formula & space group & theory & result & measured \\
\hline
SrGa2S4 & Cccm & r2SCAN & density 3.53 g/cm³; cohesive energy 4.12 eV/atom & - \\
Ti2NbCdC2 & P63/mmc & r2SCAN & density 6.55 g/cm³; energy above competing phases -3 meV/atom; cohesive energy 6.06 eV/atom; states at Fermi level 0.45 per eV per atom & - \\
ZnGaSi₂P₄ & P1 & r²SCAN+rVV10 & density 3.39 g/cm³; energy above competing phases 22 meV/atom; cohesive energy 3.91 eV/atom & - \\
GaMoO₂ & C2/m & r2SCAN & density 6.94 g/cm³; energy above competing phases 97 meV/atom; cohesive energy 5.15 eV/atom; states at Fermi level 0.15 per eV per atom & - \\
SrCoMnN₂ & R3 & r2SCAN & density 5.40 g/cm³; energy above competing phases 57 meV/atom; cohesive energy 4.48 eV/atom; states at Fermi level 0.39 per eV per atom & - \\
NiRuTaO₆ & Pmmm & r²SCAN+U & density 7.39 g/cm³; energy above competing phases 21 meV/atom & - \\
Ba₄Zn₃Fe₂Si₃O₁₆ & P1 & r2SCAN & density 4.67 g/cm³; energy above competing phases 28 meV/atom; cohesive energy 5.53 eV/atom & - \\
InThMo₂N₅ & P3 & r2SCAN & density 8.87 g/cm³; energy above competing phases 126 meV/atom; cohesive energy 5.58 eV/atom; states at Fermi level 0.11 per eV per atom & - \\
Lu₂MnO₄ & P2₁/c & r²SCAN+U & density 8.51 g/cm³ & - \\
AlGe₅Bi₂ & Pm & r²SCAN+rVV10 & density 6.54 g/cm³; energy above competing phases 50 meV/atom; cohesive energy 3.59 eV/atom; states at Fermi level 0.13 per eV per atom & - \\
Mo₂SiO₅ & P1̄ & r2SCAN & density 5.58 g/cm³; energy above competing phases 111 meV/atom; cohesive energy 5.98 eV/atom & - \\
YbCuO2 & P4/mmm & r2SCAN & density 9.53 g/cm³; energy above competing phases 222 meV/atom; cohesive energy 5.04 eV/atom; states at Fermi level 1.30 per eV per atom & - \\
Cu₂Be₂GeO₅ & P1̄ & r2SCAN & density 4.70 g/cm³; energy above competing phases 136 meV/atom; cohesive energy 5.11 eV/atom & - \\
Fe₂(SO₄)₂(OH)₂·7H₂O & P1 & r²SCAN+U+rVV10 & density 2.34 g/cm³; energy above competing phases 18 meV/atom & Fe2(SO4)2(OH)2(H2O)7 (hohmannite, triclinic, P-1): density 2.2 g/cm³ (specific gravity of mineral) \\
Mn2ZnAl & Fm-3m & r2SCAN & density 5.96 g/cm³; energy above competing phases 44 meV/atom; cohesive energy 3.05 eV/atom; states at Fermi level 0.50 per eV per atom & - \\
Nd₂EuVSe₆ & Pnn2 & r2SCAN & density 6.44 g/cm³; energy above competing phases 38 meV/atom; states at Fermi level 0.54 per eV per atom & - \\